First-principles data

PBEsol on HSE06 geometries run on alpha-quartz GeO2 [P3121], Al on Ge's site next to P on Ge's site, charge +1, spin 1/2, about C1 symmetry, nucleus: Ge with 4 O at 1.72 to 1.75 Å, 3.48 Å from the atom with the most spin (remark: HSE06, which gave the structure, may spread the hole too far) finished: ⁷³Ge quadrupolar coupling constant = 9.90 MHz, local spin population from Voronoi analysis = -0.002 electrons